## YMgCrS4 in Imma, No. 74
r2SCAN results
Y RMS displacement per axis at 0 K: 0.042 Å
Mg RMS displacement per axis at 0 K: 0.059 Å
Cr RMS displacement per axis at 0 K: 0.044 Å
S RMS displacement per axis at 0 K: 0.051 Å

## 6H-perovskite Ba3ErRu2O9
r2SCAN results
Ba RMS displacement per axis at 0 K: 0.038 Å
Er RMS displacement per axis at 0 K: 0.028 Å
Ru RMS displacement per axis at 0 K: 0.030 Å
O RMS displacement per axis at 0 K: 0.061 Å

## gamma-Ge3N4 in Fd-3m, No. 227
r2SCAN results
Ge RMS displacement per axis at 0 K: 0.032 Å
N RMS displacement per axis at 0 K: 0.047 Å

## Li3TaO4 in P2/c
r2SCAN results
Li RMS displacement per axis at 0 K: 0.088 Å
Ta RMS displacement per axis at 0 K: 0.028 Å
O RMS displacement per axis at 0 K: 0.054 Å

## Y3HfN4 in Cmmm
r2SCAN results
Y RMS displacement per axis at 0 K: 0.032 Å
Hf RMS displacement per axis at 0 K: 0.028 Å
N RMS displacement per axis at 0 K: 0.054 Å

## Sr5Ga6O14 in P2_1/c, No. 14
r2SCAN results
Sr RMS displacement per axis at 0 K: 0.043 Å
Ga RMS displacement per axis at 0 K: 0.038 Å
O RMS displacement per axis at 0 K: 0.059 Å

## HoWO4Cl in C2/m, No. 12
r2SCAN results
Ho RMS displacement per axis at 0 K: 0.032 Å
W RMS displacement per axis at 0 K: 0.030 Å
O RMS displacement per axis at 0 K: 0.064 Å
Cl RMS displacement per axis at 0 K: 0.061 Å

## half-Heusler HoNiSb
r2SCAN results
Ho RMS displacement per axis at 0 K: 0.031 Å
Ni RMS displacement per axis at 0 K: 0.044 Å
Sb RMS displacement per axis at 0 K: 0.033 Å

## Zr2Fe3Si in P6_3/mmc, No. 194
r2SCAN results
Zr RMS displacement per axis at 0 K: 0.035 Å
Fe RMS displacement per axis at 0 K: 0.038 Å
Si RMS displacement per axis at 0 K: 0.047 Å

## Gd2W4O15 in P2_1/c, No. 14
r2SCAN results
Gd RMS displacement per axis at 0 K: 0.033 Å
W RMS displacement per axis at 0 K: 0.032 Å
O RMS displacement per axis at 0 K: 0.065 Å

## Lu2GeO5 in P2_1/c, No. 14
r2SCAN results
Lu RMS displacement per axis at 0 K: 0.030 Å
Ge RMS displacement per axis at 0 K: 0.034 Å
O RMS displacement per axis at 0 K: 0.056 Å

## SrSn4(PO4)6 in R-3
r2SCAN results
Sr RMS displacement per axis at 0 K: 0.054 Å
Sn RMS displacement per axis at 0 K: 0.031 Å
P RMS displacement per axis at 0 K: 0.039 Å
O RMS displacement per axis at 0 K: 0.060 Å

## NaMnCrF6 in P321, No. 150
r2SCAN+U results
Na RMS displacement per axis at 0 K: 0.064 Å
Mn RMS displacement per axis at 0 K: 0.046 Å
Cr RMS displacement per axis at 0 K: 0.042 Å
F RMS displacement per axis at 0 K: 0.065 Å

## ordered Cd0.75Zn0.25O in P-43m, No. 215
r2SCAN results
Cd RMS displacement per axis at 0 K: 0.043 Å
Zn RMS displacement per axis at 0 K: 0.045 Å
O RMS displacement per axis at 0 K: 0.058 Å

## Ca6MnO8 in Fm-3m
r2SCAN+U results
Ca RMS displacement per axis at 0 K: 0.045 Å
Mn RMS displacement per axis at 0 K: 0.035 Å
O RMS displacement per axis at 0 K: 0.055 Å

## Li2BaSiO4 in P6_3cm, No. 185
r2SCAN results
Li RMS displacement per axis at 0 K: 0.080 Å
Ba RMS displacement per axis at 0 K: 0.041 Å
Si RMS displacement per axis at 0 K: 0.042 Å
O RMS displacement per axis at 0 K: 0.061 Å